Calculated properties

| Compound | System | Theory | Remark | Arrhenius activation energy for reaction from the adsorbed state (250 °C) [eV] | log10(A / s⁻¹) for the reaction from the adsorbed state at 250 °C | Common logarithm of the forward reaction rate coefficient (per second, from the adsorbed state) at 250 °C | Decadic logarithm of the reverse reaction rate constant, k in s⁻¹, at 250 °C | log10 of the probability of reaction per gas-surface collision at 250 °C |
|---|---|---|---|---|---|---|---|---|
| a-SiO2 (4.1 OH/nm²) | reaction [C4H9O3P]H* + HfCp(NMe2)3 → [C4H9O3P]Hf(C5H5)(NMe2)2* + HNMe2 (HfCp(NMe2)3 = (cyclopentadienyl)tris(dimethylamido)hafnium) at a full inhibitor layer of butylphosphonic acid (bound by BuPO3H2 + OH* → PC4H10O3* + H2O; 3.4 per nm²), 1.45 nm² supercell, gas pressure 10 Pa | transition-state theory on r2SCAN+rVV10 | not checked against measurements; from a constrained structure, not a true saddle; one patch of a glass that a learned potential made; the slab has a lower form; the top may be a constrained point on the way into the layer; with estimated vibrations | 0.43 | 10.2 | 6.1 | -2.6 | -7.4 |